Computed values

DFT (PBEsol) predicts that the (001) AlCu2 surface (space group #63) (6.4 Å slab) has a work function Φ of 4.69 eV.

DFT (PBEsol) gives tin incorporated on the phosphorus sublattice in hexagonal LaPO4 (substituted fraction x = 1/6) a total spin moment per cell of 0.991 Bohr magnetons and a maximum spin magnetic moment on a single atom of 0.090 Bohr magnetons.

SCAN gives ordered Mg0.25Cd0.75S (space group #215) a computed band gap of 2.05 eV.

HSE06 hybrid DFT predicts that antimony incorporated on the germanium sublattice in SnLi2GeS4 (space group #8) (substituted fraction x = 1/4) (remark: doubtful) has a computed maximum gap around the Fermi energy of 0.856 eV.

DFT (PBEsol) gives AlZn3Y4 (space group #47) a mean density of states in a window of roughly ±0.4 eV centred on EF of 0.803 states/eV per atom.

r2SCAN meta-GGA gives the (110) InAgY4 surface (space group #123) (7.5 Å slab) a work function Φ of 3.12 eV.

DFT-LDA predicts that the (010) InScYN3 surface (space group #59) (9.4 Å slab) has an electron affinity of 3.14 eV.

r2SCAN+rVV10 gives indium incorporated on the manganese sublattice in full-Heusler Co2MnSi (substituted fraction x = 1/8) a ΔE_sub of 2.71 eV.

DFT (PBEsol) predicts that MnLiKCl6 (space group #149) has a maximum spin magnetic moment on a single atom of 2.762 Bohr magnetons.

DFT (PBEsol) gives HgZn2CdSTe3 (space group #38) a ΔHf of -0.36 eV per atom.

r2SCAN meta-GGA predicts that the (110) W3VTa2 surface (space group #123) (4.5 Å slab) has a surface energy γ of 3.09 J/m2.

HSE12s predicts that the (001) BaH4O2Br2 surface (space group #15) (11.4 Å slab) (remark: doubtful: it includes the strain energy of another functional's geometry) has a surface energy γ of 0.16 J/m2.

HSE06 hybrid DFT predicts that the (100) Ni2Ti6N surface (space group #12) (20.1 Å slab) has a computed band gap of 0.00 eV.

vdW-DF2 predicts that Au substituting for Ag in Hf3Mn2Ag (space group P4/mmm) (1 in 4) has a ΔE_sub of -0.90 eV.

HSE12s predicts that the (11-20) Sn2Pd4MgSr surface (space group #166) (4.5 Å slab) has a work function Φ of 3.78 eV.

HSE06 hybrid DFT predicts that a neutral lanthanum vacancy in AgPd2La3 (space group #167) (24-atom cell, chemical potentials of the pure elements) (remark: doubtful: it includes the strain energy of another functional's geometry) has a formation energy E_f of 2.30 eV.

DFT (PBEsol) predicts that Zn substituting for Ag (site 1 of 2) in Ag2TlAlS4 (space group I-4) (1 in 8) (remark: doubtful) has a total spin moment per cell of 0.378 Bohr magnetons and a maximum spin magnetic moment on a single atom of 0.036 Bohr magnetons.

r2SCAN+rVV10 predicts that boron incorporated on the silicon sublattice (site 8 of 9) in ordered Sn0.375Ge0.0625Si0.5625 (space group #8) (substituted fraction x = 1/27) has a ΔE_sub of 1.21 eV.

r2SCAN meta-GGA gives the (100) Al2Fe3B2 surface (space group #65) (5.8 Å slab) a mean density of states in a window of roughly ±0.2 eV centred on EF of 0.439 states/eV per atom, a spin polarization ratio near the Fermi energy of -29.86 % and a maximum spin magnetic moment on a single atom of 2.915 Bohr magnetons.

r2SCAN meta-GGA gives hafnium incorporated on the strontium sublattice in Cu2Ca2Sr (space group #127) (substituted fraction x = 1/6) a mean density of states in a window of roughly ±0.4 eV centred on EF of 0.682 states/eV per atom.

r2SCAN meta-GGA predicts that the (100) RuThSi3 surface (space group #107) (4.2 Å slab) has a computed band gap of 0.00 eV.

HSE06 hybrid DFT predicts that a (001)-oriented film of PbBa4At4 (slab thickness of about 11 Å, surface indexed in the ordered cell) has a computed band gap of 0.77 eV.

DSH predicts that a neutral cesium vacancy (6-fold site) in CoCs3H6 (space group #225) (30 atoms per supercell) has a computed occupied-unoccupied gap of 3.737 eV, a total spin moment per cell of 1 Bohr magnetons and a maximum spin magnetic moment on a single atom of 1.753 Bohr magnetons.

GAM gives Al2AgCuS2Te2 (space group #1) a computed band gap of 1.39 eV.